When ordered Zn2Sn0.5Ge0.5O4 (F-43m, #216) is calculated with r2SCAN, the volume is 10.9 Å³ per atom.

We ran PBEsol on PtCu2In (I-4m2, #119) and found that its volume is 14.4 Å³ per atom.